{"formula": "CuSe2", "sg": "Pnnm", "xc": "r2SCAN", "nearest neighbours (Se–Se) [Å]": 2.34, "nearest neighbours (Cu–Se) [Å]": 2.55}
{"formula": "LaW2Si2C", "sg": "P4/mmm", "xc": "r2SCAN", "nearest neighbours (W–C) [Å]": 2.11, "nearest neighbours (Si–Si) [Å]": 2.46, "nearest neighbours (La–C) [Å]": 2.75}
{"formula": "SrPaMo2O8", "sg": "I-4", "xc": "r2SCAN+U", "nearest neighbours (Mo–O) [Å]": 1.85, "nearest neighbours (Pa–O) [Å]": 2.23, "nearest neighbours (Sr–O) [Å]": 2.44}
{"formula": "C40H34N4", "sg": "P-1", "xc": "r2SCAN+rVV10", "nearest neighbours (H–N) [Å]": 1.01, "nearest neighbours (C–H) [Å]": 1.08, "nearest neighbours (C–C) [Å]": 1.33, "nearest neighbours (C–N) [Å]": 1.37}